Calculated properties

AFQMC predicts that trigonal AlB2P2Sb (space group P3m1) has a cohesive energy of 4.344 eV per atom.

AFQMC predicts that trigonal AlSF (space group P3m1) has a cohesive energy of 4.717 eV per atom.